Computed values

amorphous GeSe, reaction Ge-Se + CH3OH → Ge-OCH3 + H-Se of one molecule with one Ge-Se bond, at one 2.36 Å bond picked for a low transition state, with the attacked Ge bonded to 4 Se, and the leaving Se to 2 Ge at an angle of 97° to the bond, before the molecule comes
functional: r2SCAN+rVV10
remark: a learned potential made the glass
QTAIM charge of the attacked Ge center: 0.96 e
Bader charge on the leaving Se atom: -0.53 e